First-principles data

Calculations on NaLiPNbS6 (space group R3) with GW (G0W0@PBE) yield a theoretical band gap of 1.73 eV.
Calculations on KGaF4 (space group I-4m2) with revPBE yield a theoretical band gap of 5.03 eV.
Calculations on F4ScTl (space group P4/mmm) (+3% [001] uniaxial strain) with PBE0 yield a theoretical band gap of 6.66 eV.
With DFT (PBE), we obtain for MgNiZn (space group Imma) (-2.25% axial strain along [100] at fixed cross-section) a theoretical band gap of 0.00 eV.